transition-state theory on r2SCAN+rVV10 gives the reaction [C4H12NSi]H* + Hf(NMe2)4 → [C4H12NSi]Hf(NMe2)3* + HNMe2 (Hf(NMe2)4 = tetrakis(dimethylamido)hafnium) at a full inhibitor layer of bis(dimethylamino)dimethylsilane (bound by SiMe2(NMe2)2 + 2 H* → SiC4H13N* + C2H7N; 2.0 per nm²), less one molecule per cell, on amorphous WO₃ with 4.1 × 10¹⁴ OH/cm² (model of W native oxide) (1.46 nm² periodic slab, gas held at 10 Pa) (remark: not checked against measurements; one patch of a glass that a learned potential made; with estimated vibrations) a log10 of the net rate per site in s⁻¹ at 150 °C, ignoring competing reactions of -3.3, a log10 of the net rate per site in s⁻¹ at 250 °C, ignoring competing reactions of -3.4 and a log10 of the net rate per site in s⁻¹ at 350 °C, ignoring competing reactions of -3.5.
r2SCAN predicts that an O atom (bonded to 3 Ga; 2.87 Å from the defect) at an O vacancy holding one H (charge +1; as H on metal; the missing O was bonded to 2 Ga and 2 Zn; nearest metals Ga at 1.8 Å, Ga at 2.3 Å, Zn at 2.3 Å, Zn at 2.5 Å and Zn at 3.2 Å) in amorphous In-Ga-Zn-O (In:Ga:Zn = 1:3:6) (remark: such values missed their lab check; a learned potential made the glass) has a ¹⁷O quadrupole coupling C_Q (eQV_zz/h) of 5.78 MHz and an asymmetry ηQ of the quadrupole coupling tensor of 0.17.
scalar-relativistic LDA gives a pair of neutral Rb and Ba atoms in vacuum (lowest electronic state found, relative to the separated-atom limit) (remark: not checked against measurements) an interaction energy ΔE_int at 2.4 Å of 2.898 eV, an interaction energy ΔE_int at 2.6 Å of 1.668 eV, an interaction energy ΔE_int at 2.8 Å of 1.002 eV, an interaction energy ΔE_int at 3 Å of 0.606 eV, an interaction energy ΔE_int at 3.25 Å of 0.302 eV and an interaction energy ΔE_int at 3.5 Å of 0.089 eV.
ωB97X-D3(BJ) predicts that gaseous GaMe2(NH2)⁺ (doublet, cation of: amidodimethylgallium) has a Ga(center)–C(ligand) distance of 1.929 Å, a Ga-N internuclear distance of 2.088 Å, a ∠C–Ga–C of 151 ° and an angle between the Ga–C and Ga–N bonds of 104 °.
r2SCAN gives N at the O position paired with a Zn monovacancy in indium gallium zinc oxide [P2/m, No. 10] (cation-ordered phase, lowest-total-energy configuration at each defect charge) (remark: not checked against measurements) a relaxation volume of the defect with charge -2, electron chemical potential at the VBM of 0.3 Å³ and a defect relaxation volume in charge state -2 at EF = E_CBM of -6.1 Å³.
scalar-relativistic Hartree-Fock gives a pair of neutral Be and Ni atoms in vacuum (lowest electronic state found, relative to the separated-atom limit) (remark: not checked against measurements) an interaction energy ΔE_int at 1.4 Å of 5.261 eV, an interaction energy ΔE_int at 1.5 Å of 3.915 eV and an interaction energy ΔE_int at 1.6 Å of 2.974 eV.
r2SCAN predicts that hcp Ti (202̄1)[12̄10] symmetric tilt grain boundary (remark: not checked against measurements; r2SCAN puts another bulk phase lower) has a work of separation relative to the crystal's relaxed free surfaces of 3.67 J/m2.
CCSD(T)//ωB97X-D3(BJ) gives the electron-attachment-induced cleavage of vapor-phase GeH₂I into neutral GeH₂ and the atomic iodine anion (remark: not checked against measurements) a 0 K thermochemical threshold energy of -1.19 eV.
r2SCAN (VASP) gives Hf on Ru's site at the intrinsic stacking fault on (111) in Ru [Fm-3m] (remark: not checked against measurements) a segregation energy at the site closest to the fault plane (negative = bound) of 0.456 eV and an E_seg at the most stable site near the fault, negative for binding of -0.086 eV.
ωB97X-D3(BJ) predicts that the gas-phase oxidative addition CuCp + Si2H6 → Cu(SiH3)2Cp has an entropy change from separated reactants to the transition state on the singlet potential energy surface at 298 K and 1 bar of -150.0 J/(mol K) and a zero-point energy correction to the activation enthalpy from separated reactants (singlet pathway) of 3.3 kJ/mol.
harmonic transition-state theory on rev-vdW-DF2 gives the reaction BF2* → BF* + F* on Mo(321) (remark: this method missed its lab check on barriers) a log10(kf/s⁻¹) at 200 °C of 11.5, a log10(kf/s⁻¹) at 300 °C of 11.7, a log10(kf/s⁻¹) at 400 °C of 11.8 and a log₁₀(k_−1/s⁻¹), reverse step, per site with θ = 1 for each reacting adsorbate, T = 300 °C of 1.4.
r2SCAN gives the polar Pca2₁ phase of ZrO₂ with 6.25 cat.% Ge ((111) film, equibiaxial strain 0%, one SQS realization, cell contents Zr₃₀Ge₂O₆₄) (remark: not checked against measurements) a mean static k value at fixed strain of 27.8, an εzz^S (static, z along the film normal) of 28.9, a tr(ε∞)/3 of 4.97, a static relative permittivity εr along the long axis a at constant strain of 20.8, a b-axis static k value at fixed strain of 30.8 and a polar-axis (c) static dielectric constant, strain-clamped of 31.8.
PBEsol ΔSCF on HSE06 geometries gives a Hf atom (bonded to 7 O at 2.08 to 2.33 Å; 5.7 Å into the amorphous HfO2 from the interface) in a stack of amorphous HfO₂/amorphous InGaZnO₄ heterostructure (remark: atoms' shifts narrowly missed their lab check; one small model of the interface; the frozen core made Hf's shifts 21% too large in test molecules) a Hf 4f chemical shift from the average binding energy in the bulk-like region of the amorphous HfO₂ of 0.18 eV, a Hf 4f binding-energy shift in the initial-state approximation, referenced to the mean line inside the amorphous HfO₂ layer of 0.20 eV and a core-hole screening contribution to the Hf 4f shift with respect to the average line in the interior of the amorphous HfO₂ of -0.02 eV.
ωB97M-V on a saddle from the learned potential OrbMol-v2 gives the bimolecular gas-phase exchange MoO₂I₂ + BH₃ → MoH(O)₂I + BH₂I (remark: not checked against measurements; DFT didn't confirm this saddle) a transition-state energy without ZPE or thermal corrections vs. the free reactants (singlet route, step 2 of 2) of -13.7 kJ/mol.
RPBE-D3//r2SCAN+rVV10 gives HNCO/α-cristobalite SiO₂(101), single-silanol density 4.9 nm⁻² (not dissociated, surface concentration 0.61E14 cm-2) (remark: the same calculation in r2SCAN+rVV10 missed its lab check; at best metastable, as a reacted form is lower in r2SCAN+rVV10) an adsorption energy, defined as E(adsorbate/surface) − E(surface) − E(free adsorbate) of -0.46 eV.
r2SCAN gives the antiphase boundary with (110) as its boundary plane in indium(III) antimonide [F4̄3m, No. 216] (laterally displaced from the ideal geometry, in-plane biaxial strain ε = −2%) a dilatation normal to the fault plane of 0.032 Å.
r2SCAN ΔSCF predicts that Y at the Ga position in CuAu-type InGaAs₂ (In and Ga in alternate (001) planes (the real alloy is mostly random), charge 0, atom: Ga with 4 As at 2.43 to 2.49 Å, 4.3 Å from the defect) (remark: such values missed their lab check, which had only other elements; one k-point can split like atoms by about 0.3 eV) has a Ga 2p XPS chemical shift relative to the defect-free host of -0.03 eV, a Ga 2p initial-state CLS vs. defect-free bulk of -0.02 eV and a final-state relaxation contribution to the Ga 2p BE shift from the perfect-lattice value of -0.01 eV.
r2SCAN with spin–orbit coupling predicts that LiAg₂Ge [Fm3̄m, No. 225] (remark: not checked against measurements; the phonons aren't converged) has a ρ₀λ product (constant mean free path approximation) of 11.8 ×10⁻¹⁶ Ω m².
a collision-limit estimate on r2SCAN-D4//PBE0-D3(BJ) predicts that the gas-phase reaction Mo(CO)5(thf) → Mo(CO)4(thf) + CO (thf: tetrahydrofuran) (remark: not checked against measurements) has an upper-limit estimate of log10(k∞ / s⁻¹) at T = 200 °C of 1.2, an upper-limit estimate of log10(k∞ / s⁻¹) at T = 300 °C of 4.1 and an upper-limit estimate of log10(k∞ / s⁻¹) at T = 400 °C of 6.2.
transition-state theory on r2SCAN+rVV10 predicts that the reaction [C4H10N]H* + RuO4 → [C4H10N]ORuO2(OH)* at a full inhibitor layer of butylamine (bound by BuNH2 → C4H11N*; 1.7 per nm²), less one molecule per cell, on a-Si₃N₄ with 4.3 NH₂/nm² and 4.3 NH/nm² (1.16 nm² periodic slab, gas held at 10 Pa) (remark: not checked against measurements; a higher saddle may lie on the way; a lower path may exist; an unconfirmed saddle; its edge-sharing tetrahedra may be unusually reactive; one patch of a glass that a learned potential made; the adsorbed precursor is ionized, so this holds only at about one per cell; the slab has a lower form; with estimated vibrations) has a log10 of the net rate per site in s⁻¹ at 150 °C, ignoring competing reactions of -0.2, a log10 of the net rate per site in s⁻¹ at 250 °C, ignoring competing reactions of -0.2 and a log10 of the net rate per site in s⁻¹ at 350 °C, ignoring competing reactions of -0.2.
rev-vdW-DF2//r2SCAN+rVV10 predicts that NMe3 adsorbed on hydroxylated α-Al2O3(0001), with 15.3 bridging OH per nm² (not dissociated, surface concentration 0.73E14 cm-2) (remark: not checked against measurements) has an adsorption energy, defined as E(adsorbate/surface) − E(surface) − E(free adsorbate) of -0.61 eV.
r2SCAN gives an O atom (bonded to 4 Ga; 2.86 Å from the defect) at an O vacancy (charge +2; the missing O was bonded to 1 In and 2 Ga; nearest metals Ga at 2.1 Å, Ga at 2.3 Å, Ga at 2.5 Å, In at 2.9 Å and Ga at 2.9 Å) in amorphous In-Ga-Zn-O (In:Ga:Zn = 1:4:1) (remark: not checked against measurements; a learned potential made the glass; without the cell's charged background, about 0.2 eV higher per unit of positive charge; with the core hole its sign may differ) an initial-state chemical shift of the O 1s binding energy from its mean in the defect-free film of 0.75 eV and an O 1s BE shift (initial state only, same atom, defective minus pristine) of 0.34 eV.
r2SCAN gives a Ga atom (bonded to 4 O; 3.43 Å from the defect) at an O vacancy holding one H (charge +1; as H on metal; the missing O was bonded to 1 In and 3 Zn; nearest metals Zn at 1.9 Å, Zn at 1.9 Å, Zn at 1.9 Å, In at 2.4 Å and Zn at 3.4 Å) in amorphous In-Ga-Zn-O (In:Ga:Zn = 1:1:4) (remark: not checked against measurements; a learned potential made the glass; without the cell's charged background, about 0.2 eV higher per unit of positive charge; with the core hole its sign may differ) an initial-state chemical shift of the Ga 1s binding energy from its mean in the defect-free film of 0.26 eV and a Ga 1s BE shift (initial state only, same atom, defective minus pristine) of 0.23 eV.
HSE06 on r2SCAN+rVV10 geometries predicts that P21/c HfO₂ with 9.38% of the cations replaced by Mn, charge-balanced by O vacancies at 4.69% site concentration (unstressed, disorder represented by a single Hf₂₉Mn₃O₆₁ quasirandom cell) (remark: not checked against measurements; the polar phase is strongly distorted) has a highest occupied state relative to that of the ferroelectric Pca2_1 phase (anion alignment) of 0.00 eV and a conduction band edge relative to that of the polar Pca21 phase, with levels aligned at the anions of -0.52 eV.
ωB97M-V//ωB97X-D3(BJ) predicts that gaseous BH3(AsH3) (name: (arsine)trihydridoboron) has an As 4p AO contribution to the excess-electron MO (fragmented anion) of 71 %, a B 2p AO contribution to the excess-electron MO (fragmented anion) of 14 %, a H 1s AO contribution to the excess-electron MO (fragmented anion) of 12 % and an RMS radius of the excess-electron orbital in the fragmented anion of 2.1 Å.
optB88-vdW//r2SCAN+rVV10 predicts that the reaction Hf(NMe2)4 → Hf(NMe2)3* + NMe2* (Hf(NMe2)4 = tetrakis(dimethylamido)hafnium) at a full inhibitor layer of 1-octanethiol (bound by OctSH → C8H17S* + ½ H2; 6.1 per nm²) on bare Cu(111) surface (cell footprint 1.48 nm²) (remark: not checked against measurements; a structure isn't fully relaxed; a surface atom is drawn up, over an unknown barrier; from a constrained structure, not a true saddle; its electronic state is in doubt) has a transition-state energy referenced to the reactants at infinite separation of 2.85 eV and an activation energy from the adsorbed state of 3.57 eV.
optB88-vdW//rev-vdW-DF2 gives the elementary step Al(CH₂CHCH₂)* + * → Al* + CH₂CHCH₂* on NiAl(110) (Al/Ni termination) (remark: the same calculation in rev-vdW-DF2 missed its lab check; the saddle has no imaginary mode on a rigid slab) a forward activation barrier from the adsorbed reactant of 1.22 eV.
harmonic transition-state theory on rev-vdW-DF2 predicts that the step in which adsorbed AlH(CH₃)₂ and adsorbed RuCl₄ react to give adsorbed AlH(CH₃)₂Cl and adsorbed RuCl₃ on Al-terminated RuAl(100) (remark: this method missed its lab check on barriers; a bond is so stretched that an adsorbate may be little more than its pieces) has a log₁₀(k_−1/s⁻¹), reverse step, per site with θ = 1 for each reacting adsorbate, T = 300 °C of 4.8.
RPBE//rev-vdW-DF2 predicts that SiClF₂* → SiF₂* + Cl* on Co/Si-terminated CoSi(100) (remark: not checked against measurements) has a reaction energy relative to isolated adsorbed species, without coadsorbate interactions of 0.14 eV.
scalar-relativistic PBE0 predicts that a pair of neutral Be and Pd atoms in vacuum (lowest electronic state found, relative to the separated-atom limit) (remark: not checked against measurements) has an interaction energy ΔE_int at 1.5 Å of -0.337 eV and an interaction energy ΔE_int at 1.6 Å of -1.381 eV.
ωB97X-D3(BJ) predicts that gaseous OsO3F⁻ (singlet, anion of: fluorotrioxoosmium) has a distance from the Os centre to the nearest ligand O atom of 1.708 Å, a maximum Os–O distance (central atom to ligand) of 1.716 Å, an Os-F internuclear distance of 1.970 Å, a smallest F–Os–O bond angle of 86 °, a largest angle subtended at Os by F and O of 146 ° and a smallest oxygen–osmium–oxygen angle of 105 °.
HSE06 at r2SCAN's lattice predicts that Mg on Hf's site next to interstitial H in monoclinic HfO2 [P21/c] (charge -1, C1 symmetry) has a bond length r(H–O) in the defect centre of 0.986 Å and a d(H···O) from the defect H to the closest acceptor it faces of 1.737 Å.